Calculated properties

PET-OMAD-S (machine-learned potential) run on In6TeSe3S2, two-dimensional structure finished: mixing enthalpy ΔH_mix with respect to In3Se2S and In3Te2S in the same 2D structure = -2.301 meV atom⁻¹
DFT-PBE run on WMoAl10 (P312), neutral Al vacancy (site 2 of 5), 36-atom cell finished: average outward breathing displacement of the defect's nearest neighbours = -0.036 Å, greatest distance moved by any host atom = 0.131 Å